Calculated properties

the orthorhombic magnesium cadmium sulfide MgCd2S3(010) surface (space group Cmc21) (7.1 Å film) was studied in r2SCAN+rVV10+SOC (remark: doubtful: it includes the strain energy of another functional's geometry), where its surface energy equals 0.57 J/m².

Ge substituting for Te in wurtzite CdTe (space group P63mc) (25% Ge) was studied in PBEsol, where its calculated gap between filled and empty levels equals 0.000 eV.

Co substituting for Li in LiCa2NTe (space group P4/mmm) (1 in 6) was studied in r2SCAN (remark: doubtful), where its substitution energy equals 1.34 eV.

Within MACE-MPA-0 (machine-learned potential), orthorhombic Ta2Ti3Pt3 intermetallic (space group Cmmm) is found to have a bulk modulus of 185 GPa.

As substituting for S in Ba2SH2 (space group P-3m1) (1 in 6) was studied in LDA, where its net spin moment of the cell equals 0.941 μB and its largest spin moment on one atom equals 0.291 μB.

Within MACE-MPA-0 (machine-learned potential), the monoclinic Ta2MoGe2Si4(001) surface (space group C2) (6.6 Å film) is found to have a surface energy of 1.56 J/m².

Within TASK, Ga substituting for Ta in TaSi2 (space group P3112) (1 in 9) (remark: doubtful: the average over energy may be far from the value at the Fermi level itself, and can even change the other way) is found to have a density of states within about 0.4 eV of the Fermi level of 0.253 states/eV per atom.

Within BLYP, a substitutional palladium impurity at the silicon site in trigonal titanium disilicide (space group P3212) (1 in 18) is found to have a density of states within about 0.4 eV of the Fermi level of 0.533 states/eV per atom.

Within r2SCAN, the (100) surface of Sc4Ru3Co (space group I4/mmm) (6.7 Å film) is found to have a mean distance to the nearest neighbour of 2.704 Å, a distance between the film's outermost nuclei of 4.536 Å and a shortest distance between two atoms of 2.675 Å.

Within r2SCAN, triclinic lithium indium fluoride LiInF3 (space group P-1) is found to have a hole mass (harmonic mean over directions) of 1.476 m_e.

Within r2SCAN, a 2D sheet of tungsten(IV) telluride is found to have an electron affinity of 3.74 eV.

The (11-20) facet of trigonal SrAu2AgZn2 intermetallic (space group P-3m1) (6.7 Å film) was studied in LDA (remark: doubtful), where its density of states within about 0.2 eV of the Fermi level equals 0.244 states/eV per atom.